Simulation summary

Compound; Space group; System; Method; Result
InAlO₃; R32; -2% biaxial strain in the (10-10) plane; SevenNet-l3i5+D3(BJ) (machine-learned potential); "E_strained − E_unstrained 8.602 meV per atom; average in-plane stress (σxx + σyy)/2 (tensile > 0) -6.497 GPa"
SrAu₂As₂; P4/nmm; -; PBEsol; electronic DOS in a window of about ±0.2 eV centered on the Fermi energy 0.361 states/eV per atom
In₂Sn₅; C2/m; -; PBE; electronic DOS in a window of about ±0.2 eV centered on the Fermi energy 0.516 states/eV per atom
HfTeSe; P3̄m1; +1.5% shear strain between [1-100] and [11-20]; optB88-vdW; "electronic DOS in a window of about ±0.4 eV centered on the Fermi energy 0.172 states/eV per atom; E_strained − E_unstrained 0.769 meV per atom; σ_shear 0.575 GPa"